{"compound": "Cd2Hg2ZnSe5", "space_group": "Cm", "method": "r2SCAN", "formation enthalpy [eV per atom]": -0.6}
{"compound": "Ca2ZnCdAs2", "space_group": "P2/m", "method": "PBEsol+D3", "remark": "doubtful: it includes the strain energy of another functional's geometry", "formation enthalpy [eV per atom]": -0.7}
{"compound": "MgAu6Zn5", "space_group": "Immm", "method": "SevenNet-l3i5 (machine-learned potential)", "remark": "doubtful: it relaxed to a cell whose proportions differ from the given one's by over 8%", "formation enthalpy [eV per atom]": -0.3}
{"compound": "La3Bi2Se", "space_group": "P-3m1", "method": "HSE06", "remark": "doubtful: it includes the strain energy of another functional's geometry", "formation enthalpy [eV per atom]": -1.6}
{"compound": "Na3Bi", "space_group": "P-3c1", "method": "LDA", "remark": "doubtful: it includes the strain energy of another functional's geometry", "formation enthalpy [eV per atom]": -0.4, "measured": "Na3Bi (P63/mmc): formation enthalpy -190.5 kJ/mol, or -0.4936 eV/atom"}
{"compound": "HfTiGe", "space_group": "I4/mmm", "method": "r2SCAN", "formation enthalpy [eV per atom]": -0.7}
{"compound": "Ta3IrRh2", "space_group": "P4/mmm", "method": "HSE06", "remark": "doubtful: it includes the strain energy of another functional's geometry", "formation enthalpy [eV per atom]": -0.7}
{"compound": "CaLaAuZn", "space_group": "F-43m", "method": "r2SCAN", "formation enthalpy [eV per atom]": -0.6}
{"compound": "YAgOSe", "space_group": "R-3m", "method": "LDA", "remark": "doubtful: it includes the strain energy of another functional's geometry", "formation enthalpy [eV per atom]": -2.1}
{"compound": "Mg6AuBi2", "space_group": "P-62m", "method": "SCAN+rVV10", "remark": "doubtful: it includes the strain energy of another functional's geometry", "formation enthalpy [eV per atom]": -0.4}
{"compound": "CuInTe2", "space_group": "I-42d", "method": "HSE06", "formation enthalpy [eV per atom]": -0.4, "measured": "formation enthalpy -107.1 kJ/mol"}
{"compound": "Mo2InGaO8", "space_group": "C2", "method": "r2SCAN", "formation enthalpy [eV per atom]": -2.0}
{"compound": "Cu2Al", "space_group": "Cmcm", "method": "WC", "remark": "doubtful: it includes the strain energy of another functional's geometry", "formation enthalpy [eV per atom]": -0.2, "measured": "Cu2Al (γ): formation enthalpy -68.9 kJ/mol"}
{"compound": "HfZr2NbN4", "space_group": "R3m", "method": "r²SCAN+SOC", "remark": "doubtful: it includes the strain energy of another functional's geometry", "formation enthalpy [eV per atom]": -1.7}
{"compound": "TaMo6", "space_group": "I4/mmm", "method": "MS-PBEl", "remark": "doubtful: it includes the strain energy of another functional's geometry", "formation enthalpy [eV per atom]": -0.1}
{"compound": "Na4In3RhSe8", "space_group": "R-3m", "method": "PBEsol", "formation enthalpy [eV per atom]": -0.8}
{"compound": "Ca6Sc2Cu3Au5", "space_group": "I4mm", "method": "PBEsol", "formation enthalpy [eV per atom]": -0.5}
{"compound": "Ba2Sn3O8", "space_group": "C2/m", "method": "optPBE-vdW", "remark": "doubtful: it includes the strain energy of another functional's geometry", "formation enthalpy [eV per atom]": -2.3}
{"compound": "Ir12NiRu3", "space_group": "Immm", "method": "PET-OMat-S (machine-learned potential)", "formation enthalpy [eV per atom]": 0.0}
{"compound": "SrAg2Bi2", "space_group": "P4/nmm", "method": "SG4", "remark": "doubtful: it includes the strain energy of another functional's geometry", "formation enthalpy [eV per atom]": -0.3}
{"compound": "HgSe", "space_group": "Pmn21", "method": "PET-OMat-S (machine-learned potential)", "formation enthalpy [eV per atom]": -0.1, "measured": "HgSe (F-43m): formation enthalpy -43.3 kJ/mol"}
{"compound": "SrCa2Ir", "space_group": "Cmcm", "method": "PBEsol", "formation enthalpy [eV per atom]": -0.2}
{"compound": "Mg3La3Pt2Pd", "space_group": "P-62m", "method": "HSE06", "remark": "doubtful: it includes the strain energy of another functional's geometry", "formation enthalpy [eV per atom]": -0.9}
{"compound": "Cu5Ge", "space_group": "C2/m", "method": "r²SCAN+SOC", "remark": "doubtful: it includes the strain energy of another functional's geometry", "formation enthalpy [eV per atom]": 0.0}
{"compound": "Ni6TiSiGe3", "space_group": "P-6m2", "method": "HSE06", "formation enthalpy [eV per atom]": -0.5}
{"compound": "Zr2TiN", "space_group": "P63/mmc", "method": "PBEsol", "formation enthalpy [eV per atom]": -0.9}
{"compound": "YAl2In3Te6", "space_group": "C2/m", "method": "LDA", "formation enthalpy [eV per atom]": -0.5}
{"compound": "Ag2Au2As3PO8", "space_group": "Pm", "method": "OFR2", "remark": "doubtful: it includes the strain energy of another functional's geometry", "formation enthalpy [eV per atom]": -0.7}
{"compound": "Mg6Y2Zr", "space_group": "P6/mmm", "method": "PET-OMat-S (machine-learned potential)", "formation enthalpy [eV per atom]": 0.0}
{"compound": "Ir4SnPb3", "space_group": "Imm2", "method": "BEEF-vdW", "formation enthalpy [eV per atom]": 0.2}
{"compound": "Zr3S2Se4", "space_group": "P3m1", "method": "rVV10", "formation enthalpy [eV per atom]": -1.4}
{"compound": "CaHfS3", "space_group": "Pnma", "method": "PBEsol", "formation enthalpy [eV per atom]": -1.8}